Calculated properties

With rev-vdW-DF2, we obtain for MoN2Br2 (space group C2/m) an atomic volume of 21.2 Å³/atom.